Calculated properties

a-InGaZnO (In:Ga:Zn = 3:2:1), Ga atom (bonded to 4 O at 1.80 to 1.88 Å), quenched sample no. 2, free of defects by r²SCAN with semicore states (remark: such values missed their lab check; a learned potential made the glass) => ⁷¹Ga quadrupole coupling C_Q (eQV_zz/h) 19.8 MHz
the product complex of the gas-phase protolysis Ru(EtCp)(dmpd) + HCl → Ru(EtCp)Cl + Hdmpd, singlet; Hdmpd: 2,4-dimethyl-1,3-pentadiene, dmpd: 2,4-dimethylpentadienyl by ωB97X-D3(BJ) => ruthenium–carbon distance for the bond that the reaction cleaves 2.14 angstrom, Mayer bond order of the Ru–C bond broken in the reaction 2.38, hydrogen–chlorine distance for the bond that the reaction cleaves 2.67 angstrom, Mayer bond order of the H–Cl bond broken in the reaction 0.00, Ru-Cl bond distance (bond that forms during the reaction) 2.39 angstrom, bond order (Mayer) of the Ru–Cl bond formed on going from reactants to products 0.79
ZnO (P63mc) with Si on 2.78% of the Zn sites (1.2×10²¹ cm⁻³), periodic array of neutral dopants, at the undoped r2SCAN lattice, no spin-orbit coupling by HSE06 on r²SCAN geometries (remark: not checked against measurements) => v_doped/v_undoped (band velocity at the Fermi surface, supercell folding corrected) 1.02, retained spectral weight (unfolded band, Fermi surface) 96 %, Si-derived fraction of the band at the Fermi level E_F 0.7 %, contribution of the replaced host atom to the band at the Fermi surface before doping 1.2 %
slab model of the monoclinic Hf0.5Zr0.5O2 (010) surface (P21/c, free-standing, 6 cation layers), 3 H2O adsorbed on each side of the slab per 27 Å² cell, alternating Hf and Zr cation planes by one-shot HSE06 on r²SCAN+rVV10 orbitals and geometries (remark: this method missed its lab check; some molecules are loosely bound and turn easily; sensitive to the arrangement of H; the k-mesh can miss a band edge) => IP (bulk VBM, higher-vacuum-level side) 6.52 eV, bulk-referenced ionization potential on the side with the lower vacuum level 6.45 eV
vacant O site in amorphous In–Ga–Zn oxide (In:Ga:Zn = 1:4:1), mean over samples by HSE06 (relaxed in HSE06) (remark: a learned potential made the glass; not checked against measurements) => effective long-range hopping barrier with the deepest site as energy zero, charge +2 1.54 eV
decomposition of surface-bound BHCl2 to surface-bound BCl2 and hydrogen adatom on Co(0001) by optB88-vdW//rev-vdW-DF2 (remark: not checked against measurements) => ΔE_r (each adsorbed species calculated separately) 0.16 eV
the gas-phase dissociative ionization e⁻ + SrMe → Sr + CH3⁺ + 2 e⁻ by r²SCAN-D4//ωB97X-D3(BJ) (remark: not checked against measurements) => thermodynamic threshold (T = 0 K) 11.75 eV
substrate-free HfO2 film 12 cation layers thick, cut parallel to the (201) plane of the antipolar Pbca crystal, Miller indices referred to a 10.0 × 5.2 × 5.0 Å cell, clean surface by r²SCAN on r²SCAN+rVV10 geometries (remark: not checked against measurements) => surface energy σ (mean of both faces) 1.7 J/m^2, excess energy over the monoclinic bulk crystal (space group P21/c) 376.4 meV per cation, bulk energy difference ΔE, parent phase minus monoclinic (P21/c) phase 44.1 meV per cation, magnitude of the vacuum-level step across the film 0.00 eV
wurtzite GaN, antisite N on the Ga sublattice (N_{Ga}), charge -1, spin 1/2, about Cs symmetry, nucleus: N with 2 N at 1.46 Å, part of the defect and with the most spin by PBEsol on HSE06 geometries => a_iso(¹⁴N) 30.1 MHz, b(¹⁴N) in A∥ = a + 2b 34.0 MHz, ¹⁴N quadrupole coupling constant e²qQ/h 4.41 MHz, site spin magnetisation (Voronoi-cell integration) 0.597 electrons
amorphous Si3N4 with surface densities of 4.3 NH2 and 4.3 NH per nm², reaction Mo(MeCp)(CO)2(NO) → Mo(MeCp)(CO)(NO)* + CO (Mo(MeCp)(CO)2(NO) = dicarbonyl(methylcyclopentadienyl)(nitrosyl)molybdenum) at a full inhibitor layer of acetylacetone (enol) (bound by Hacac + NH2* → C5H7O2* + NH3; 3.4 per nm²), less one molecule per cell,, 1.16 nm² supercell by ωB97M-V//r²SCAN+rVV10 (remark: not checked against measurements; an unconfirmed saddle; its edge-sharing tetrahedra may be unusually reactive; one patch of a glass that a learned potential made; the slab has a lower form) => TS energy relative to separated reactants 1.29 eV, E_TS − E_IS, with the adsorbed state as initial state (IS) 2.22 eV, transition-state destabilization by the inhibitor (positive if raised), inhibited minus uninhibited surface at their respective best sites 1.09 eV
N(CH3)4⁺-assisted Si–O cleavage by aqueous OH⁻ in the SiF3-OSi(OH)3 model of SiO2, extra explicit H2O: 3, etchant: 1 mol/L, preassociated, mechanism: associative by ωB97M-V/C-PCM//B3LYP-D4 (remark: this method missed its lab check; the change with temperature is unreliable) => base-10 logarithm of the per-bond Eyring rate in s⁻¹ at 80 °C and a pre-associated etchant concentration of 1 mol L⁻¹ 0.9
LaMg2Ni in Cmcm, geometry optimized at the r²SCAN level, axis convention a < c < b by r²SCAN + Boltzmann transport with a constant mean free path (remark: this method missed its lab check; a component's sign depends on the scattering that is assumed; so anisotropic that a polycrystal's value can lie far from the mean) => low-field ordinary Hall constant at 295 K for a field applied along the a direction (positive if hole-like) 8.91 ×10⁻¹⁰ m³/C, 295 K ordinary Hall coeff. (low field, B along b, − for electrons, + for holes) 1.33 ×10⁻¹⁰ m³/C, ordinary Hall coefficient R_0 in the low-field limit (T = 295 K, H ∥ c, negative for electrons) -2.91 ×10⁻¹⁰ m³/C, direction-averaged initial slope dρ_H/dB of the ordinary Hall resistivity at 295 K (negative if electron-like) 2.44 ×10⁻¹⁰ m³/C
Ir in Fm-3m, freestanding 1.78-nm-thick (111)-oriented thin film, 8 layers of atoms, upper face decorated with ordered oxygen adatoms (7.8 nm⁻²), J ∥ [10-1], T = 300 K by PBEsol + non-self-consistent spin-orbit coupling on rescaled r²SCAN geometries (remark: not checked against measurements) => ballistic conductance per unit width G/W 29.0 G₀/nm, G_ballistic/A 1.27 ×10¹⁵ S/m², ballistic conductance per area normalized to the bulk value 0.653, conductivity relative to bulk at the same constant relaxation time 0.440, ballistic conductance ratio G/G_clean (same crystallographic direction) 0.768
the product complex of the gas-phase reaction HfI4 + Si(OCH3)(OSiH3)3 → Hf(OSi(OSiH3)3)I3 + CH3I, singlet; second reactant: a molecular model of a methoxy group; surface modeled: silica by ωB97X-D3(BJ) => hafnium–iodine distance for the bond that the reaction cleaves 3.00 angstrom, Mayer bond order of the Hf–I bond broken in the reaction 0.46, carbon–oxygen distance for the bond that the reaction cleaves 3.25 angstrom, Mayer bond order of the C–O bond broken in the reaction 0.00, Hf-O bond distance (bond that forms during the reaction) 2.00 angstrom, bond order (Mayer) of the Hf–O bond formed on going from reactants to products 0.95
CoSi2(111) (bare, Si-Co-Si termination), surface Co atom (bonded to 7 Si, and to Cl of the adsorbate; 0.5 Å below the adsorbate-free surface's top heavy atom) beside reacted WCl5 (split into Cl2W (on Co and Si), 2 × Cl (on Si) and Cl (on Co and Si)), adsorbed at a surface density of 0.91 × 10¹⁴ per cm² by r²SCAN ΔSCF on r²SCAN+rVV10 geometries (remark: its lab check passed, but had no case like this; other products may be lower) => Co 2p3/2 CLS relative to the substrate component -0.20 eV, initial-state component of the Co 2p3/2 binding energy shift with respect to the substrate line -0.06 eV, screening component of the substrate-referenced cobalt 2p3/2 binding-energy shift -0.14 eV
In-terminated InAs(001) capped with Al2O3, Al atom (bonded to 5 O at 1.78 to 1.98 Å; 6.2 Å into the amorphous Al2O3 from the interface) in a stack by PBEsol ΔSCF on HSE06 geometries (remark: atoms' shifts narrowly missed their lab check; one small model of the interface; the frozen core made Al's shifts 12% off in test molecules) => ΔBE(Al 2p) vs. the amorphous Al2O3 interior mean -0.35 eV, ΔE_B(Al 2p, initial state) relative to the amorphous Al2O3 interior mean -0.33 eV, Al 2p binding-energy shift due to final-state effects (reference: average line inside the amorphous Al2O3 film) -0.02 eV
water-solvated YF2(H2O)-OY(OH)2(H2O), before any attack on the bond shown by the dash, its lowest tautomer has a proton moved by B3LYP-D4/C-PCM => Y–O distance to the leaving group 2.232 angstrom
H2O + GeHF(SiH3)2 → H2 + GeF(OH)(SiH3)2 (in water), non-ionized species at 1 mol·L⁻¹ in pure water, solvent not modeled explicitly by ωB97M-V/SMD//B3LYP-D4 (remark: checked against only a few measurements) => free energy of reaction ΔG_r (T = 25 °C) -14.7 kJ/mol, E_el(products) − E_el(reactants) -3.2 kJ/mol
gas-phase dissociative ionization e⁻ + MoMeCl3 → MoMeCl2 + Cl⁺ + 2 e⁻ by PBE0-D3(BJ)//ωB97X-D3(BJ) (remark: not checked against measurements) => thermodynamic threshold (T = 0 K) 16.73 eV
bare tungsten(110), bis(tert-butylimido)bis(dimethylamido)molybdenum adsorbed on a full inhibitor layer of butanal (bound by butanal → C4H7O* + ½ H2; 4.0 per nm²), 1.48 nm² supercell by r²SCAN+rVV10 (remark: not checked against measurements) => E_ads of the molecule (negative = bound) -0.73 eV
Ru-site W at the [1-10] symmetric tilt Σ3 (111) grain boundary in CsCl-type RuAl, on a Ru site at a distance of 2.6 Å from the grain boundary plane, 1 solute atom per 0.62 nm² of boundary by r2SCAN meta-GGA (remark: not checked against measurements) => energy change on moving the solute from a substitutional site in bulk RuAl to the segregation site -0.56 eV
the aqueous cleavage of the Si-H bond of Si(GeH3)2F-H (a cluster model of SiGe) by water, 3 further explicit waters, in pure water, associative path by ωB97M-V/SMD//B3LYP-D4 (remark: this method missed its lab check; in ωB97M-V/SMD it lies below a neighboring minimum, so is no barrier from that side) => ΔG‡(TS1) relative to separated reactants (Si–O formation + 2 H transfers, 25 °C) 63.8 kJ/mol
the aqueous equilibrium [TeCl2(OH)2(H2O)] + Cl⁻ + H⁺ ⇌ [TeCl3(OH)(H2O)] + H2O by ωB97M-V/SMD//B3LYP-D4 with no outer waters and a literature proton hydration energy (remark: not checked against measurements, and ωB97M-V/SMD's mean absolute error on binding constants is 8.1 log units) => log10 equilibrium constant (25 °C) 1.2, ΔG°_rxn(25 °C) -6.9 kJ/mol
water-solvated SiH2(OH)-SnH3, starting species, no attack yet on the dash-marked bond by ωB97M-V/SMD//B3LYP-D4 => Si-Sn Wiberg bond order (bond to the leaving group) 0.94, intrinsic atomic orbital (IAO) charge on the Si center 0.81 e, intrinsic atomic orbital (IAO) charge of the departing tin 0.49 e, HOMO energy level (E_HOMO) -9.332 eV, LUMO energy (may be a diffuse state) 0.867 eV
diamond cubic Si in Fd-3m, H–Fe complex (H_{i}–Fe_{i}), charge +2, spin 3/2, about Cs symmetry, nucleus: Si with 1 H at 1.59 Å, 3 Si at 2.34 to 2.41 Å and 1 Fe at 2.47 Å, 2.47 Å from the atom with the most spin by PBEsol on HSE06 geometries => site spin magnetisation (Voronoi-cell integration) -0.012 electrons
the reaction TiF4* → TiF3* + F* on Si-terminated C54-TiSi2(111) precovered with 8.8 Si per nm², 1.36 nm² cell by harmonic transition-state theory on RPBE//rev-vdW-DF2 (remark: DFT didn't follow the whole path; the saddle is mainly another motion than the bond's breaking; the reactant is unbound in this method, so this means little) => log10 of the rate constant of the forward reaction in s⁻¹ at 200 °C 3.2, log10 of the rate constant of the forward reaction in s⁻¹ at 300 °C 4.7, log10 of the rate constant of the forward reaction in s⁻¹ at 400 °C 5.7
single Rh atom on freestanding 1T-TiS2 monolayer with one S vacancy in the top S layer by r²SCAN+rVV10 (remark: not checked against measurements; a trap on the path costs more to leave) => through-sheet diffusion barrier from above, starting at the landing site 0.77 eV, penetration barrier from below, relative to the landing site 1.39 eV
polar Pca2₁ phase of HfO2 with 6.25 cat.% Nb and N on 3.12% of anion sites, mechanically free, single Hf30Nb2O62N2 SQS, monodomain, long axis as 1, polarization as 3, sign of P taken from the fluorite reference by HSE06 hybrid DFT (remark: not checked against measurements) => elastic stiffness C11 361 GPa, elastic stiffness C22 420 GPa, elastic stiffness C33 419 GPa, elastic stiffness C23 133 GPa, elastic stiffness C13 100 GPa, elastic stiffness C12 132 GPa
gaseous CH3CHCH2, at 10 Pa with 100 Pa N2 as the bath gas by unimolecular rate theory on r²SCAN-D4//PBE0-D3(BJ) (remark: the same calculation in ωB97M-V missed its lab check on main-group rates; faster routes may be missing) => log10 of an upper bound on the total one-step unimolecular decomposition rate in s⁻¹ at 100 °C -31.0, log10 of an upper bound on the total one-step unimolecular decomposition rate in s⁻¹ at 200 °C -21.0, log10 of an upper bound on the total one-step unimolecular decomposition rate in s⁻¹ at 300 °C -14.5, log10 of an upper bound on the total one-step unimolecular decomposition rate in s⁻¹ at 400 °C -9.9, T at which k_uni,max = 0.01 s⁻¹ (upper bound, all one-step unimolecular decomposition channels) 695 °C
VIr3 in Pm-3m, r2SCAN structure by PBEsol + Boltzmann transport with a constant relaxation time (remark: the same calculation in r2SCAN missed its lab check on Hall coefficients for a constant mean free path) => 295 K ordinary Hall coeff. (low field, − for electrons, + for holes) 3.19 ×10⁻¹⁰ m³/C
the reaction Ni(tmeda)Cl2* → NiCl2* + tmeda* on Ni-terminated δ-Ni2Si(100) (axes b < a < c), tmeda: tetramethylethylenediamine by r²SCAN+rVV10//rev-vdW-DF2 (remark: this method puts whole depositions too far uphill; may be bound too weakly, as this method favours another spin) => ΔE_r (each adsorbed species calculated separately) -1.70 eV
polar orthorhombic ZrO2 (space group Pca2_1) with 12.5% of the cations replaced by Lu and 12.5% by Ta, zero stress, single Zr24Lu4Ta4O64 SQS, homogeneous polarization switching via the tetragonal phase by r²SCAN+rVV10 => mean anion displacement relative to the cations 0.572 angstrom, path-averaged Z* per anion -1.97 e